First-principles data

A (101)-oriented surface of niobium trialuminide in I4/mmm (outer planes as cut: Al/Al/Nb/Al at depths of 0.0/0.9/1.8/2.6 Å, axes: 3.8 × 3.8 × 8.6 Å) was studied in r2SCAN+rVV10//rev-vdW-DF2 (remark: not checked against measurements), where its work function equals 3.89 eV.
the anatase polymorph of TiO2 ((100) film at -2% biaxial strain, space group Imma, the ideal anatase cell's axes, single domain at 0 K and fixed strain) was studied in GGA-PBEsol (remark: the same calculation in r2SCAN+rVV10 missed its lab check), where its mean static permittivity equals 52.7, its static permittivity normal to the film equals 87.9, its static permittivity along a equals 87.9, its static permittivity along b equals 44.0 and its static permittivity along c equals 26.2.